First-principles data

crystal & space group & theory & volume [Å^3/atom] \\
\hline
AgCs$_{4}$H$_{8}$In & No. 65 & WC & 24.9 \\